With PW91, we obtain for AuRbIBr2 (P-1) (remark: doubtful: it includes the strain energy of another functional's geometry) an energy of mixing from RbAuI3 and RbAuBr3 in the C2/m structure of -2.658 meV/atom.